formula; case; theory; remark; infrared intensity I⊥ (per cell, field perpendicular to the surface plane) [km/mol]
hydroxylated α-cristobalite SiO2(101) (single silanols, 4.9 OH/nm²); band of the antisymmetric Hf-O stretch of OH bonded to Hf (one mode per cell) at the reacting site before the step Hf-O-H* + Hf(NMe2)4 → Hf-O-Hf(NMe2)3* + HNMe2 (earlier: HfCl4 binds at O-H and loses Cl as HCl, then H2O replaces the grafted group's Cl with OH, releasing HCl (three times)), 1.6 nm² cell; GGA-PBEsol; "not checked against measurements; less sure, as it couples to atoms that were held"; 1.3